Crystal; Space group; System; Method; Result
AuRhS2; R-3m; -; r2SCAN; lowest q = 0 optical phonon frequency ν_opt (minus sign if imaginary) 84.46 cm^-1
CsTlPb2Cl6; R3; -; PBEsol; "lowest q = 0 optical phonon frequency ν_opt (minus sign if imaginary) 34.31 cm^-1; mean high-frequency relative permittivity 4.016; directionally averaged long-wavelength refractive index 2.004"
Sr2Ag2AsPO8; Amm2; -; PBEsol; "lowest q = 0 optical phonon frequency ν_opt (minus sign if imaginary) 35.94 cm^-1; mean high-frequency relative permittivity 3.671; directionally averaged long-wavelength refractive index 1.916"
ScNbP2; R-3m; on the lattice of ScZrP2; r2SCAN; lowest q = 0 optical phonon frequency ν_opt (minus sign if imaginary) 127.4 cm^-1
KN3; R-3m; -; PET-OMat-S (machine-learned potential); lowest q = 0 optical phonon frequency ν_opt (minus sign if imaginary) 124.0 cm^-1
ScNi5; F-43m; +1.6% biaxial strain in the (111) plane, other dimensions held; r2SCAN; lowest q = 0 optical phonon frequency ν_opt (minus sign if imaginary) 99.52 cm^-1
TiPTe; Immm; on the lattice of TiPSe; PBEsol; lowest q = 0 optical phonon frequency ν_opt (minus sign if imaginary) 139.2 cm^-1
VNbO5; P4/nmm; -; PET-OMat-S+D3(BJ) (machine-learned potential); lowest q = 0 optical phonon frequency ν_opt (minus sign if imaginary) 70.23 cm^-1
Si5C; P3m1; +1.6% biaxial strain in the (0001) plane, other dimensions held; Tersoff (force field); lowest q = 0 optical phonon frequency ν_opt (minus sign if imaginary) 133.0 cm^-1
ordered Mg0.25Cd0.25Hg0.25Zn0.25S; Pm; -; PBEsol; lowest q = 0 optical phonon frequency ν_opt (minus sign if imaginary) 33.70 cm^-1
Au2CaSiSe2Te2; C2; -; PBEsol; lowest q = 0 optical phonon frequency ν_opt (minus sign if imaginary) 16.71 cm^-1
MgTi2O4; Fd-3m; -1% uniaxial strain along [001]; PBEsol; lowest q = 0 optical phonon frequency ν_opt (minus sign if imaginary) 168.0 cm^-1
ScInSe2; P63/mmc; -; MACE-MPA-0 (machine-learned potential); lowest q = 0 optical phonon frequency ν_opt (minus sign if imaginary) 31.88 cm^-1
Ta3W2Ru; P4/mmm; -; r2SCAN; lowest q = 0 optical phonon frequency ν_opt (minus sign if imaginary) 80.59 cm^-1
Ga2GeTe; I-42d; +2% biaxial strain in the (001) plane; PET-OMat-S (machine-learned potential); lowest q = 0 optical phonon frequency ν_opt (minus sign if imaginary) 54.29 cm^-1
Sb2CrO2Te3; I4/mmm; on the lattice of Sb2CrO2Se3; r2SCAN; lowest q = 0 optical phonon frequency ν_opt (minus sign if imaginary) 32.70 cm^-1
ordered Sn2.5Ge0.5Si2C; Cm; +1% biaxial strain in the (001) plane; PBEsol; lowest q = 0 optical phonon frequency ν_opt (minus sign if imaginary) 55.50 cm^-1
ZrWS2Te2; P3m1; at 4 GPa; r2SCAN+rVV10; lowest q = 0 optical phonon frequency ν_opt (minus sign if imaginary) 31.03 cm^-1
Ta4WRu3; I4/mmm; -; PBEsol; "lowest q = 0 optical phonon frequency ν_opt (minus sign if imaginary) 104.8 cm^-1; phonon-limited in-plane resistivity ρ_ab at 300 K 58.19 micro-ohm cm; c-axis resistivity due to electron-phonon scattering at 300 K 94.45 micro-ohm cm; electron-phonon mass enhancement parameter λ 1.088; electron mean free path at 300 K 2.456 nm"
Sc2C; P-3m1; -; HSE06; lowest q = 0 optical phonon frequency ν_opt (minus sign if imaginary) 203.7 cm^-1
Al3Zn2Sn; P4/mmm; -; SOGGA; lowest q = 0 optical phonon frequency ν_opt (minus sign if imaginary) 17.98 cm^-1
LiC2O2; C2/m; +1% biaxial strain in the (010) plane; HSE06; lowest q = 0 optical phonon frequency ν_opt (minus sign if imaginary) 89.55 cm^-1
SrCa2SSe2; Immm; -3.6% biaxial strain in the (001) plane; PET-MAD-S 1.6 (machine-learned potential); lowest q = 0 optical phonon frequency ν_opt (minus sign if imaginary) 109.2 cm^-1
GaPSe4; P-42c; -; r2SCAN+D3(BJ); lowest q = 0 optical phonon frequency ν_opt (minus sign if imaginary) 46.02 cm^-1
BaMgAu2Zn; I-4m2; -; HSE06; lowest q = 0 optical phonon frequency ν_opt (minus sign if imaginary) 62.59 cm^-1
ordered In0.2Ga0.4Al0.4As; I-4m2; +3% uniaxial strain along [110], other dimensions held; GFN1-xTB (tight binding); lowest q = 0 optical phonon frequency ν_opt (minus sign if imaginary) 33.89 cm^-1
ordered MgS0.25Se0.25Te0.5; R3m; -; MACE-MPA-0 (machine-learned potential); lowest q = 0 optical phonon frequency ν_opt (minus sign if imaginary) 31.51 cm^-1
La2Au; P-3m1; -; PBEsol; lowest q = 0 optical phonon frequency ν_opt (minus sign if imaginary) 57.79 cm^-1
BaSrZnGe; Amm2; -; PBEsol; lowest q = 0 optical phonon frequency ν_opt (minus sign if imaginary) 76.11 cm^-1
Cd4SSe2Te; R3m; +1% biaxial strain in the (10-10) plane; MACE-MPA-0 (machine-learned potential); lowest q = 0 optical phonon frequency ν_opt (minus sign if imaginary) 26.32 cm^-1
fluorite-type BaBr2; -; -; revPBE0; lowest q = 0 optical phonon frequency ν_opt (minus sign if imaginary) 82.05 cm^-1
ZrCo2Zn; I4/mmm; on the lattice of VCo2Zn; PBEsol; lowest q = 0 optical phonon frequency ν_opt (minus sign if imaginary) 263.8 cm^-1